Fe3Ni4Hg [Pmmm] by vdW-DF-cx → magnetic moment per atom 1.3 μ_B/atom
PbO2, 2D sheet by PW91 → EA 6.8 eV
ZnGaAlO4 [Imma], biaxially strained by -1.2% in the (001) plane by SevenNet-l3i5 (machine-learned potential) → volume per atom 10 Å^3/atom
PbZnSSe [Pmm2] by PET-MAD-S 1.6 (machine-learned potential) → volume per atom 26 Å^3/atom
Mg2STe [Cm] by r2SCAN → calculated density 3.127 g/cm3, mean NN distance 2.535 Å, cell parameter a 28.04 Å, lattice constant b 4.276 Å, lattice parameter c 7.402 Å, conventional unit cell angle β 94.53 °
rutile-type ZrO2 [P4_2/mnm] by PBEsol → calculated density 5.399 g/cm3, mean NN distance 2.093 Å, cell parameter a 4.842 Å, lattice parameter c 3.233 Å, average distance from the Zr site to its 6 nearest neighbors 2.094 Å; vs measured: ZrO2 (monoclinic, P21/c): density = 5.89 g/cm³ (298 K)
Fe2Co [Fmmm], -1.5% biaxial strain in the (010) plane by PBEsol → volume per atom 11 Å^3/atom
HfS2, 2D sheet by PBE+D3(BJ) → effective mass of electrons 0.42 m0